DFT results

Formula	System	Functional	Remark	Result
Au on Si's site near the interface of pseudomorphic Si0.75Ge0.25 on Si(001)	interface 1, 2.1 Å into Si0.75Ge0.25, 4×Si coordination	HSE06 hybrid DFT	one site in one model	vertical level above valence band of Si0.75Ge0.25 (charge +1 to 0) 0.20 eV; relaxation energy after the vertical transition (charge +1 to 0) 0.11 eV; mass-weighted displacement ΔQ between the charge states (+1/0) 1.7 amu^½ Å
near-interface Si vacancy, HfO2/SiO2 on (001) Si0.75Ge0.25 strained to the Si lattice	interface 4 (SiO2 at the lower (001) face of Si0.75Ge0.25), 3.1 Å into Si0.75Ge0.25, bonded to 2 Ge + 2 Si	HSE06 hybrid DFT	one site in one model; a nearby site is lower; a lower state of another sort isn't counted; not converged with the cell's size; this method missed its lab check	vertical level above valence band of Si0.75Ge0.25 (charge 0 to -1) 0.81 eV; relaxation energy after the vertical transition (charge 0 to -1) 0.47 eV; vertical level above valence band of Si0.75Ge0.25 (charge -1 to 0) 0.05 eV; relaxation energy after the vertical transition (charge -1 to 0) 0.29 eV; mass-weighted displacement ΔQ between the charge states (0/-1) 11.3 amu^½ Å
a Ge vacancy near the interface of SiO2 on Si0.75Ge0.25(001) strained to Si	4.7 Å into the Si0.75Ge0.25 from interface 2, at a site bonded to 1 Ge + 3 Si	HSE06 hybrid DFT	one site in one model; one charge is only metastable; this method missed its lab check	vertical level above valence band of Si0.75Ge0.25 (charge +2 to +1) -0.27 eV; relaxation energy after the vertical transition (charge +2 to +1) 0.13 eV; vertical level above valence band of Si0.75Ge0.25 (charge +1 to +2) -0.49 eV; relaxation energy after the vertical transition (charge +1 to +2) 0.10 eV; mass-weighted displacement ΔQ between the charge states (+2/+1) 2.8 amu^½ Å